DFT results

Task: estimate the r2SCAN+rVV10 result for H2O adsorbed on AlN(10-10), with one F on each top Al and one H on each top N (coverage 1.08 per nm², intact).
Answer: adsorption-induced deformation energy of the surface 0.06 eV, adsorbate distortion energy 0.01 eV, adsorbate-surface interaction energy E_int at the adsorbed geometry -0.76 eV, E_c^nl contribution to E_ads -0.11 eV, zero-point vibrational energy difference upon adsorption 0.07 eV and highest adsorbate harmonic frequency 3880 cm⁻¹

Task: estimate the ωB97X-D3(BJ) result for gaseous Zn(OtBu)2⁻ (doublet, anion of: bis(tert-butoxo)zinc).
Answer: zero-point vibrational energy 6.795 eV